Calculated properties

SrVN2 (P21/c); r2SCAN; m_h* (∥ b): 1.9 m_e; hole effective mass at 18° from the a axis: 6.0 m_e; effective mass of holes at 18° to the ab-plane normal: 6.8 m_e
LiCuHg2Br6 (P1); r2SCAN+rVV10; energy above hull (E_hull): 20 meV per atom; atomisation energy per atom: 2.34 eV atom⁻¹; mass per unit volume: 6.01 g/cc; ΔH_f (incl. SOC): -0.721 eV atom⁻¹
RuV5Te12 (C2/m); r2SCAN+rVV10; on-site magnetic moment m_Ru: 0.07 Bohr magnetons
La6PtSe5 (C2/m); r2SCAN+rVV10 (remark: metallic, and in good metals electrons carry most of the heat); B/G: 2.11; speed of longitudinal sound waves: 4.08 km s⁻¹; speed of sound (transverse waves): 2.20 km s⁻¹; Debye velocity: 2.46 km s⁻¹; Debye temperature: 240 K; κ_min: 0.51 W/m-K